First-principles data

We ran GGA-PBEsol on ScAg2NaCl6 in R-3 and found that its theoretical minimum direct energy gap is 2.915 eV.
When SnTlAgClF5 in P1 is calculated with LAK (remark: doubtful: it includes the strain energy of another functional's geometry), the alloy formation enthalpy from the P312 parent compounds AgTlSnF6 and AgTlSnCl6 is -12.10 meV/atom.